Within harmonic transition-state theory on RPBE//rev-vdW-DF2, the reaction AlH3(N(CH3)3)* → AlH3* + N(CH3)3* on Al/Sc-terminated Al3Sc(111) precovered with 2.5 Me-amd per nm² (2.03 nm² cell, Me-amd: N,N'-dimethylacetamidinate) (remark: the layer rearranges into a higher form than its reference, and a lower one may exist; it may split as it lands; only an estimate, as no saddle converged; may be too fast, as any rise to the separated fragments isn't counted; the reactant is unbound in this method, so this means little) is found to have a log10(k<sub>1</sub>/s⁻¹), forward step, T = 200 °C of 12.2, a log10(k<sub>1</sub>/s⁻¹), forward step, T = 300 °C of 12.5 and a log10(k<sub>1</sub>/s⁻¹), forward step, T = 400 °C of 12.7.
the loss of one H atom from adsorbed CH<sub>3</sub>CHCH to the Ir(100) surface, leaving CH<sub>3</sub>CCH* and H* was studied in harmonic transition-state theory on rev-vdW-DF2 (remark: this method missed its lab check on barriers), where its log10(k<sub>1</sub>/s⁻¹), forward step, T = 200 °C equals 13.0, its log10(k<sub>1</sub>/s⁻¹), forward step, T = 300 °C equals 13.1, its log10(k<sub>1</sub>/s⁻¹), forward step, T = 400 °C equals 13.1 and its log10 of the reverse reaction rate per site in s⁻¹ at unit coverages and 300 °C equals 3.6.
the dissociation of adsorbed SiHCl<sub>3</sub> into adsorbed SiHCl<sub>2</sub> and adsorbed Cl on the Si-terminated (110) surface of Mo<sub>3</sub>Si precovered with 8.9 Cl per nm² (1.35 nm² cell) was studied in harmonic transition-state theory on r2SCAN+rVV10//rev-vdW-DF2 (remark: the same calculation in rev-vdW-DF2 missed its lab check on clean surfaces' barriers; the saddle has no imaginary mode on a rigid slab; the surface itself rearranges; the layer rearranges into a higher form than its reference, and a lower one may exist; DFT didn't follow the whole path; the saddle is mainly another motion than the bond's breaking), where its log10(k<sub>1</sub>/s⁻¹), forward step, T = 200 °C equals -26.8, its log10(k<sub>1</sub>/s⁻¹), forward step, T = 300 °C equals -20.3, its log10(k<sub>1</sub>/s⁻¹), forward step, T = 400 °C equals -15.7 and its common logarithm of the reaction probability per surface collision from the gas phase at 300 °C, layer blocking not included equals -33.1.
Within harmonic transition-state theory on r2SCAN+rVV10//rev-vdW-DF2, the reaction Ni(CH2CHCH2)(Cp)* → Ni(CH2CHCH2)* + (Cp)* on Si-terminated NiSi2(111) precovered with 7.8 Cl per nm² (1.15 nm² cell) (remark: the same calculation in rev-vdW-DF2 missed its lab check on clean surfaces' barriers; the surface itself rearranges; the layer rearranges into a higher form than its reference, and a lower one may exist; DFT didn't follow the whole path; may be too fast, as any rise to the separated fragments isn't counted) is found to have a log10(k<sub>1</sub>/s⁻¹), forward step, T = 200 °C of -17.0, a log10(k<sub>1</sub>/s⁻¹), forward step, T = 300 °C of -12.0, a log10(k<sub>1</sub>/s⁻¹), forward step, T = 400 °C of -8.4 and a common logarithm of the reaction probability per surface collision from the gas phase at 300 °C, layer blocking not included of -23.0.
Within harmonic transition-state theory on RPBE//rev-vdW-DF2, the reaction Ni(CH2CHCH2)2* → Ni(CH2CHCH2)* + CH2CHCH2* on Ni-terminated δ-Ni2Si(100) (axes b < a < c) precovered with 2.9 CH2CHCH2 per nm² (1.05 nm² cell) (remark: the saddle has no imaginary mode on a rigid slab; may be too fast, as any rise to the separated fragments isn't counted; the reactant is unbound in this method, so this means little) is found to have a log10(k<sub>1</sub>/s⁻¹), forward step, T = 200 °C of 2.3, a log10(k<sub>1</sub>/s⁻¹), forward step, T = 300 °C of 4.2 and a log10(k<sub>1</sub>/s⁻¹), forward step, T = 400 °C of 5.5.
Within harmonic transition-state theory on rev-vdW-DF2, the reaction HCOOH* → COOH* + H* on Ru(0001) precovered with 5.9 CO per nm² (1.02 nm² cell) (remark: this method missed its lab check on clean surfaces' barriers; the barrier may be too high, as the path starts above the reactants' lowest state) is found to have a log10(k<sub>1</sub>/s⁻¹), forward step, T = 200 °C of 8.3, a log10(k<sub>1</sub>/s⁻¹), forward step, T = 300 °C of 9.1, a log10(k<sub>1</sub>/s⁻¹), forward step, T = 400 °C of 9.7 and a log10 of the reverse reaction rate per site in s⁻¹ at unit coverages and 300 °C of 2.7.
AlH(CH<sub>3</sub>)I* dissociating to AlHI* + CH<sub>3</sub>* on Al/Cu-terminated θ-CuAl<sub>2</sub> (101) was studied in harmonic transition-state theory on r2SCAN+rVV10//rev-vdW-DF2 (remark: the same calculation in rev-vdW-DF2 missed its lab check on barriers), where its log10(k<sub>1</sub>/s⁻¹), forward step, T = 200 °C equals 5.8, its log10(k<sub>1</sub>/s⁻¹), forward step, T = 300 °C equals 6.9, its log10(k<sub>1</sub>/s⁻¹), forward step, T = 400 °C equals 7.7, its log10 of the reverse reaction rate per site in s⁻¹ at unit coverages and 300 °C equals 8.8 and its log10 of the reactive sticking coefficient at 300 °C equals 0.0.
Within harmonic transition-state theory on optB88-vdW//rev-vdW-DF2, the reaction CHCCHCHCC* → CCCHCHCC* + H* on Rh(100) (remark: the same calculation in rev-vdW-DF2 missed its lab check on barriers) is found to have a log10(k<sub>1</sub>/s⁻¹), forward step, T = 200 °C of 5.4, a log10(k<sub>1</sub>/s⁻¹), forward step, T = 300 °C of 6.8, a log10(k<sub>1</sub>/s⁻¹), forward step, T = 400 °C of 7.8 and a log10 of the reverse reaction rate per site in s⁻¹ at unit coverages and 300 °C of 6.9.
bond scission in Al(CH<sub>3</sub>)<sub>2</sub>Cl* yielding Al(CH<sub>3</sub>)<sub>2</sub>* + Cl* on Al-terminated Al<sub>3</sub>Ti(110) after adsorption of an additional 17.1 Al atoms nm⁻² (1.4 nm² cell) was studied in harmonic transition-state theory on optB88-vdW//rev-vdW-DF2 (remark: the same calculation in rev-vdW-DF2 missed its lab check on clean surfaces' barriers; may be too fast, as any rise to the separated fragments isn't counted), where its log10(k<sub>1</sub>/s⁻¹), forward step, T = 200 °C equals 8.9, its log10(k<sub>1</sub>/s⁻¹), forward step, T = 300 °C equals 9.6, its log10(k<sub>1</sub>/s⁻¹), forward step, T = 400 °C equals 10.2 and its log10 of the reactive sticking coefficient at 300 °C equals 0.0.
the reaction Ni(tmeda)Cl* + Al(CH3)3Cl* → Ni(tmeda)(CH3)Cl* + Al(CH3)2Cl* on Al-terminated Ni2Al3(10-11) (tmeda: tetramethylethylenediamine) was studied in harmonic transition-state theory on RPBE//rev-vdW-DF2, where its base-10 logarithm of the per-site forward rate constant in s⁻¹ at 200 °C and unit coverages equals -3.3, its base-10 logarithm of the per-site forward rate constant in s⁻¹ at 300 °C and unit coverages equals -0.5 and its base-10 logarithm of the per-site forward rate constant in s⁻¹ at 400 °C and unit coverages equals 1.4.
the Langmuir–Hinshelwood step WCl<sub>6</sub>* + AlH<sub>3</sub>* → WCl<sub>5</sub>* + AlH<sub>3</sub>Cl* on W(110) was studied in harmonic transition-state theory on RPBE//rev-vdW-DF2 (remark: close to its periodic image, so may depend on the cell's size; the path may rise further; only an estimate, as no saddle converged; further bonds break past the saddle), where its base-10 logarithm of the per-site forward rate constant in s⁻¹ at 200 °C and unit coverages equals 3.4, its base-10 logarithm of the per-site forward rate constant in s⁻¹ at 300 °C and unit coverages equals 4.8, its base-10 logarithm of the per-site forward rate constant in s⁻¹ at 400 °C and unit coverages equals 5.7 and its log10 of the reverse reaction rate per site in s⁻¹ at unit coverages and 300 °C equals -24.6.
Within harmonic transition-state theory on rev-vdW-DF2, dissociation of adsorbed cyclo[CH(SiCl<sub>2</sub>)CHCHCHCH] into adsorbed Cp and adsorbed SiCl<sub>2</sub> on Mo/Si-terminated tetragonal MoSi<sub>2</sub>(110) (remark: this method missed its lab check on barriers) is found to have a log10(k<sub>1</sub>/s⁻¹), forward step, T = 200 °C of 2.3, a log10(k<sub>1</sub>/s⁻¹), forward step, T = 300 °C of 4.5, a log10(k<sub>1</sub>/s⁻¹), forward step, T = 400 °C of 6.1 and a log10 of the reverse reaction rate per site in s⁻¹ at unit coverages and 300 °C of 9.0.
Within harmonic transition-state theory on RPBE//rev-vdW-DF2, the reaction Si2H6* → 2 SiH3* on Si-terminated PtSi(011) (axes b < a < c) precovered with 3.8 CH3 per nm² (1.58 nm² cell) (remark: the reactant is unbound in this method, so this means little) is found to have a log10(k<sub>1</sub>/s⁻¹), forward step, T = 200 °C of 2.5, a log10(k<sub>1</sub>/s⁻¹), forward step, T = 300 °C of 4.1 and a log10(k<sub>1</sub>/s⁻¹), forward step, T = 400 °C of 5.3.
the reaction HCHO* → HCO* + H* on Mo(110) precovered with 1.1 PhMe per nm² (1.75 nm² cell) was studied in harmonic transition-state theory on r2SCAN+rVV10//rev-vdW-DF2 (remark: the same calculation in rev-vdW-DF2 missed its lab check on clean surfaces' barriers), where its log10(k<sub>1</sub>/s⁻¹), forward step, T = 200 °C equals 9.8, its log10(k<sub>1</sub>/s⁻¹), forward step, T = 300 °C equals 10.4, its log10(k<sub>1</sub>/s⁻¹), forward step, T = 400 °C equals 10.8 and its log10 of the reverse reaction rate per site in s⁻¹ at unit coverages and 300 °C equals 4.9.
the reaction Ni(CH3NC(CH3)NCH2)(Me-amd)* → Ni(Me-amd)* + CH3NC(CH3)NCH2* on Ni(111) (Me-amd: N,N'-dimethylacetamidinate) was studied in harmonic transition-state theory on r2SCAN+rVV10//rev-vdW-DF2 (remark: the same calculation in rev-vdW-DF2 missed its lab check on barriers; the barrier may be too low, as DFT didn't follow the whole path; DFT didn't follow the whole path), where its log10(k<sub>1</sub>/s⁻¹), forward step, T = 200 °C equals 7.0, its log10(k<sub>1</sub>/s⁻¹), forward step, T = 300 °C equals 8.5, its log10(k<sub>1</sub>/s⁻¹), forward step, T = 400 °C equals 9.5 and its log10 of the reverse reaction rate per site in s⁻¹ at unit coverages and 300 °C equals 6.2.
Within harmonic transition-state theory on RPBE//rev-vdW-DF2, the ScCl<sub>3</sub>* + H* → ScCl<sub>2</sub>* + HCl* step on Sc/Si-terminated ScSi(010) in the c < a < b axis setting (remark: freeing the products takes more than this barrier; the path's real top is probably higher; only an estimate, as no saddle converged; a reactant or product has no intact minimum) is found to have a base-10 logarithm of the per-site forward rate constant in s⁻¹ at 200 °C and unit coverages of -17.3, a base-10 logarithm of the per-site forward rate constant in s⁻¹ at 300 °C and unit coverages of -11.7 and a base-10 logarithm of the per-site forward rate constant in s⁻¹ at 400 °C and unit coverages of -7.7.
the reaction of adsorbed Ti(CH<sub>3</sub>)Cl<sub>3</sub> with adsorbed SiI<sub>3</sub> to adsorbed Ti(CH<sub>3</sub>)Cl<sub>2</sub> and adsorbed SiClI<sub>3</sub> on Si/Ti-terminated C54-TiSi<sub>2</sub>(131) (axes a < b < c) was studied in harmonic transition-state theory on r2SCAN+rVV10//rev-vdW-DF2 (remark: the same calculation in rev-vdW-DF2 missed its lab check on barriers; the barrier may be far too high, as the top wasn't joined to the reactant; no saddle, as the path falls straight to the products; a reactant or product has no intact minimum), where its base-10 logarithm of the per-site forward rate constant in s⁻¹ at 200 °C and unit coverages equals -8.6, its base-10 logarithm of the per-site forward rate constant in s⁻¹ at 300 °C and unit coverages equals -4.8 and its base-10 logarithm of the per-site forward rate constant in s⁻¹ at 400 °C and unit coverages equals -2.2.
Within harmonic transition-state theory on rev-vdW-DF2, the surface reaction SiIN(CH<sub>3</sub>)<sub>2</sub>_ads → SiN(CH<sub>3</sub>)<sub>2</sub>_ads + I_ads on Ti<sub>5</sub>Si<sub>3</sub>(0001), Si/Ti termination (remark: this method missed its lab check on barriers; the program warned about an electronic state) is found to have a log10(k<sub>1</sub>/s⁻¹), forward step, T = 200 °C of 2.6, a log10(k<sub>1</sub>/s⁻¹), forward step, T = 300 °C of 4.4, a log10(k<sub>1</sub>/s⁻¹), forward step, T = 400 °C of 5.6 and a log10 of the reverse reaction rate per site in s⁻¹ at unit coverages and 300 °C of -4.4.
Within harmonic transition-state theory on rev-vdW-DF2, the splitting of adsorbed SiBrI<sub>2</sub> into adsorbed SiBrI and one iodine adatom on the silicon-terminated (210) face of HfSi (axis lengths b < c < a) (remark: this method missed its lab check on barriers) is found to have a log10(k<sub>1</sub>/s⁻¹), forward step, T = 200 °C of 12.0, a log10(k<sub>1</sub>/s⁻¹), forward step, T = 300 °C of 12.1, a log10(k<sub>1</sub>/s⁻¹), forward step, T = 400 °C of 12.1 and a log10 of the reverse reaction rate per site in s⁻¹ at unit coverages and 300 °C of 8.7.
the reaction CH3F* → CH3* + F* on Al/Cu-terminated η2-CuAl(001) (axes b < c < a) was studied in harmonic transition-state theory on optB88-vdW//rev-vdW-DF2 (remark: the same calculation in rev-vdW-DF2 missed its lab check on barriers), where its log10(k<sub>1</sub>/s⁻¹), forward step, T = 200 °C equals 10.4, its log10(k<sub>1</sub>/s⁻¹), forward step, T = 300 °C equals 10.9, its log10(k<sub>1</sub>/s⁻¹), forward step, T = 400 °C equals 11.2, its log10 of the reverse reaction rate per site in s⁻¹ at unit coverages and 300 °C equals -14.2 and its log10 of the reactive sticking coefficient at 300 °C equals -0.8.
the dissociation of Si(CH<sub>3</sub>)<sub>2</sub>(OC(CH<sub>3</sub>)(CHC(CH<sub>3</sub>)(O)))* into Si(CH<sub>3</sub>)(OC(CH<sub>3</sub>)(CHC(CH<sub>3</sub>)(O)))* and CH<sub>3</sub>* on Pt(111) was studied in harmonic transition-state theory on RPBE//rev-vdW-DF2, where its log10(k<sub>1</sub>/s⁻¹), forward step, T = 200 °C equals 6.5, its log10(k<sub>1</sub>/s⁻¹), forward step, T = 300 °C equals 7.5, its log10(k<sub>1</sub>/s⁻¹), forward step, T = 400 °C equals 8.2 and its log10 of the reverse reaction rate per site in s⁻¹ at unit coverages and 300 °C equals 2.2.
the decomposition of Al(C2H5)2(Cp)* into Al(C2H5)(Cp)* and C<sub>2</sub>H<sub>5</sub>* on Al/Ir-terminated IrAl(110) was studied in harmonic transition-state theory on optB88-vdW//rev-vdW-DF2 (remark: the same calculation in rev-vdW-DF2 missed its lab check on barriers; an adsorbate's ring lies on the surface, and has nearly left its metal), where its log10(k<sub>1</sub>/s⁻¹), forward step, T = 200 °C equals 8.2, its log10(k<sub>1</sub>/s⁻¹), forward step, T = 300 °C equals 9.2, its log10(k<sub>1</sub>/s⁻¹), forward step, T = 400 °C equals 9.8 and its log10 of the reverse reaction rate per site in s⁻¹ at unit coverages and 300 °C equals 5.2.
CH<sub>3</sub>N(C)CH(O)CHN(C)CH<sub>3</sub>(ads) → CH<sub>3</sub>N(C)CHCHO(ads) + CH<sub>3</sub>NC(ads) on Co(0001) was studied in harmonic transition-state theory on rev-vdW-DF2 (remark: this method missed its lab check on barriers), where its log10(k<sub>1</sub>/s⁻¹), forward step, T = 200 °C equals 10.2, its log10(k<sub>1</sub>/s⁻¹), forward step, T = 300 °C equals 11.0, its log10(k<sub>1</sub>/s⁻¹), forward step, T = 400 °C equals 11.6 and its log10 of the reverse reaction rate per site in s⁻¹ at unit coverages and 300 °C equals 4.9.
the reaction SiH3CH3* → SiH2CH3* + H* on Si-terminated tetragonal WSi2(112) precovered with 6.4 Br per nm² (1.24 nm² cell) was studied in harmonic transition-state theory on RPBE//rev-vdW-DF2 (remark: the surface itself rearranges; the layer has a lower arrangement that the search missed; the reactant is unbound in this method, so this means little), where its log10(k<sub>1</sub>/s⁻¹), forward step, T = 200 °C equals -7.5, its log10(k<sub>1</sub>/s⁻¹), forward step, T = 300 °C equals -4.5 and its log10(k<sub>1</sub>/s⁻¹), forward step, T = 400 °C equals -2.4.